First-principles data

- zinc(0001) on a gallium nitride (10−10) (wurtzite structure) substrate: r²SCAN+rVV10 with HSE06 band edges electron barrier 1.27 eV
- ML MoSi2N4/yttrium(0001) interface: r²SCAN+rVV10 with HSE06 band edges (remark: this method failed a lab check: a barrier's change between two contacts, against spectra) electron barrier -0.13 eV, hole barrier 2.507 eV
- NdCuS2(110) with a LaCuO2(01-12) overlayer: r²SCAN+rVV10 with HSE06 band edges (remark: 4f levels left out) valence offset (film less substrate) -1.23 eV, conduction offset (film less substrate) 0.52 eV
- substitutional Sn on the Ge site at the GaAs/Ge(001) interface, 1.55·10¹⁴ at./cm²: HSE06 segregation energy (from the interior of Ge) -0.19 eV, shift of the band offsets (GaAs less Ge) -0.01 eV
- gold(001) on a silicon carbide (110) (zinc blende structure) substrate: r²SCAN+rVV10 with HSE06 band edges electron barrier 0.68 eV [measured: Au on SiC (4H): Schottky barrier for electrons = 1.73 eV (n-type)]
- amorphous Ta2O5 on InP: dielectric-dependent PBE0 (remark: a learned potential made the glass; this method failed its lab check) calculated insulator gap 5.679 eV
- TiPt3 on InGaAs2(001): r2SCAN interface energy 0.82 J/m²
- CaBi2 on GaAs(001): r²SCAN with HSE06 band edges (remark: this method failed its lab check) electron barrier 0.73 eV, hole barrier 0.49 eV
- P-3m1 MgBr2(0001) on P3121 Te(10-10): r²SCAN+rVV10 work of separation 0.16 J/m², shortest distance across 3.63 Å, interface dipole -0.08 eV
- Al-doped MoSi2(110)/Si(001) interface (Al on Si site), 1.12·10¹⁴ at./cm²: HSE06 (remark: an idealized interface; the same calculation in r2SCAN failed its lab check) segregation energy (from the interior of Si) -1.69 eV, segregation energy (from the interior of MoSi2) -0.47 eV, partition energy (inside MoSi2 less inside Si) -1.22 eV, shift of the electron barrier (doped less clean) -0.03 eV
- indium monotelluride (111)/tin diselenide (0001): r²SCAN+rVV10 (remark: this method failed a lab check: work of separation) work of separation 0.61 J/m²
- P4/nmm NdSF(001) on F-43m SiC(100): r²SCAN+rVV10 with HSE06 band edges (remark: 4f levels left out) valence offset (film less substrate) -0.17 eV, conduction offset (film less substrate) -0.34 eV
- Cu3Al(001)/potassium hydride (100): r²SCAN+rVV10 (remark: this method failed a lab check: work of separation) work of separation 0.87 J/m²
- bilayer with copper tungsten sulfide on top of phosphorene: r²SCAN+rVV10 binding energy 14.38 meV/Å², spacing 3.336 Å, interface dipole -0.012 eV
- Ti2AlC(0001)/strontium hydride chloride (001): r²SCAN+rVV10 (remark: this method failed a lab check: work of separation) work of separation 0.95 J/m²
- copper gallium oxide (01-12) with a Sr3As4(110) overlayer: r²SCAN+rVV10 with HSE06 band edges valence offset (film less substrate) 1.23 eV, conduction offset (film less substrate) -0.08 eV
- tungsten diphosphide on 6H-SiC(0001): r²SCAN with HSE06 band edges (remark: this method failed its lab check) electron barrier 1.13 eV, hole barrier 1.78 eV
- Al substituting for Si at the type-A NiSi2(111)/Si(111) interface, 1.95·10¹⁴ at./cm²: r2SCAN (remark: an idealized interface; this method failed its lab check) segregation energy (from the interior of Si) -1.54 eV, segregation energy (from the interior of NiSi2) 0.43 eV, partition energy (inside NiSi2 less inside Si) -1.97 eV, shift of the electron barrier (doped less clean) 0.08 eV
- SrAs(10-10) with a RbLuSe2(10-14) overlayer: r²SCAN+rVV10 with HSE06 band edges valence offset (film less substrate) -1.43 eV, conduction offset (film less substrate) 0.65 eV
- gadolinium monosilicide on silicon(001), with Y segregated at the interface: r2SCAN interface energy 0.42 J/m²
- NiY on amorphous Al2O3: r2SCAN (remark: a learned potential made the glass; this method failed a lab check: effective work function on HfO₂) effective work function 3.423 eV
- crystalline Ta3ZrN4–a-HfO2 interface, with 7 O/nm² at the interface: r2SCAN (remark: a learned potential made the glass; this method failed its lab check) effective work function 4.548 eV
- silver metasilicate (010)/boron phosphide (110): r²SCAN+rVV10 work of separation 1.60 J/m², shortest distance across 1.43 Å, interface dipole -0.16 eV
- magnesium aluminate (100)/copper(100): r²SCAN+rVV10 (remark: this method missed its lab check) static permittivity of the film's bulk crystal along the normal 7.88, electronic permittivity of the film's bulk crystal along the normal 2.94